First-principles data

Crystal; Symmetry; Theory; Plasma frequency ωp of the free electrons [eV]
Pd4Tm3Ge4; #71; r2SCAN, from the optical spectrum; 3.13
Rh2SnSi; Pmmn; r2SCAN, from the optical spectrum; 5.49
Sc5GeTe4; #87; r2SCAN+rVV10, from the optical spectrum; 3.43
Tm3S4; Cmmm; r2SCAN+rVV10, from the optical spectrum; 3.97